We ran DFT-HSE06 on C$_{20}$H$_{19}$NO$_4$S in P1, #1 and found that its computed minimum direct band gap is 3.38 eV and its computed E$_g$ (with SOC) is 3.36 eV.

When Ca2 Cu1 O6 W1 in P2$_1$/c, #14 is calculated with DFT-HSE06, the computed minimum direct band gap is 3.37 eV and the computed E$_g$ (with SOC) is 2.87 eV.

We ran DFT-HSE06 on C15H14N2O in P-1 and found that its computed minimum direct band gap is 4.88 eV and its computed E$_g$ (with SOC) is 4.88 eV.

We ran GW (G₀W₀@r²SCAN) on elpasolite Cs$_2$KCrF$_6$ and found that its computed minimum direct band gap is 6.82 eV, its computed E$_g$ (with SOC) is 6.79 eV, its energy separation between the spin-up and spin-down valence band maxima is 3.33 eV, its separation of the spin-resolved conduction band edges E$_c$↑ and E$_c$↓ is 0.99 eV, its Z(VBM) is 0.77 and its spectral weight of the quasiparticle peak at the CBM is 0.78.